Computed values

According to rev-vdW-DF2, the band of the Si-O stretch of OH bonded to Hf and Si (one mode per cell) at the reacting site before the step O-Hf(OMe)3* + H2S → O-Hf(OMe)2(SH)* + MeOH (earlier: Hf(OMe)4 monomer binds at O-H and loses OMe as MeOH) on α-cristobalite SiO₂(101) surface with 4.9 single silanol groups per nm² (simulation cell of 1.6 nm²) (remark: not checked against measurements) has a surface-normal component of the infrared intensity per cell of 57 km/mol.